First-principles data

InGaZnO₄ in the R3m structure with 11.1% La occupancy of the Zn positions (dopant density 1.4×10²¹ cm⁻³), crystal with Ga and Zn in separate layers, periodic array of neutral dopants, at the undoped r2SCAN lattice, no spin-orbit coupling / r²SCAN (remark: the same calculation in HSE06 missed its lab check) / calculated change in the band gap on doping (between the host-like band edges) 0.218 eV